First-principles data

lanthanum magnesium iron hydride (LaMgFeH<sub>7</sub>) (R-3m), species: H2 by r2SCAN meta-GGA -> H<sub>2</sub> release energy 0.13 eV per molecule, first-step weight loss due to H<sub>2</sub> release 0.22 %